{"formula": "GeSi5", "sg": "No. 5", "case": "neutral vacant silicon site (site 5 of 6), supercell of 48 atoms", "xc": "DFT-HSE06", "calculated widest gap near the Fermi level [eV]": 0.402, "calculated gap between filled and empty levels [eV]": 0.402}
{"formula": "F6LiP", "sg": "No. 225", "xc": "r²SCAN+D4", "volume [Å³/atom]": 11.8}
{"formula": "Co3MgMnO8", "sg": "No. 5", "xc": "PBEsol0", "remark": "doubtful", "calculated widest gap near the Fermi level [eV]": 2.873}
{"formula": "α-CdCs2I4", "sg": "No. 11", "case": "gold on the cadmium site, substituted fraction x = 1/4", "xc": "DFT-HSE06", "remark": "doubtful: it includes the strain energy of another functional's geometry", "substitution energy [eV]": 2.88}